## Zr$_3$O [P6$_3$22]
DFT (PBE) results
density of states within about 0.2 eV of the Fermi energy: 0.713 states/eV per atom

## CdHgBeTe$_3$ [P3m1], [1$\bar{1}$00] axis strained uniaxially by +1.5%
RPBE results
electron effective mass m*: 0.07 m₀

## PtInSn [Pmmn]
DFT (PBEsol) results
atomic volume: 21.9 Å³/atom

## rocksalt potassium chloride
GW (G0W0 from LDA) results
calculated minimum direct energy gap: 8.118 eV
observed: band gap = 8.5 eV (NaCl type)

## ScZrCo$_2$In [Cmmm]
PET-OMat-S (machine-learned potential) results
shear modulus (VRH average): 43.70 GPa
polycrystalline Young's modulus (Hill): 116.0 GPa

## In2GaSe3, sheet, -0.5% uniaxial strain along a shortest lattice vector
WC results
conduction band minimum below the vacuum level: 3.99 eV

## Pb$_2$TiSnO$_6$ [Pmm2]
DFT (PBE) results
remark: doubtful: it includes the strain energy of another functional's geometry
ΔH$_f$: -1.76 eV atom⁻¹

## LaZn$_2$Si$_2$ [Imm2], with the lattice vectors of SrZn$_2$Si$_2$
DFT (PBE) results
density of states within about 0.2 eV of the Fermi energy: 0.379 states/eV per atom